First-principles data

| formula | symmetry | theory | formation energy [eV per atom] |
|---|---|---|---|
| Sm5Ag2Sb | I4/mcm | r2SCAN+rVV10 | -0.51 |
| cubic inverse perovskite Sr3SiO | - | r2SCAN+rVV10 | -1.52 |
| KNaBa2B12Se2 | I-4m2 | r2SCAN | -0.62 |
| Mo2Zn3Ga | P4132 | r2SCAN | -0.04 |